dissociation of adsorbed Ir(PF3) into adsorbed Ir and adsorbed PF3 on Si-terminated IrSi(011) (axes b < a < c) precovered with 16.5 Si atoms/nm², 1.57 nm² cell / optB88-vdW//rev-vdW-DF2 (remark: the same calculation in rev-vdW-DF2 missed its lab check on clean surfaces' barriers; the surface itself rearranges; only an estimate, as no saddle converged; it binds differently on the clean surface) / transition-state destabilisation relative to the clean surface, both energies referenced to the gas (positive = less stable) -1.95 eV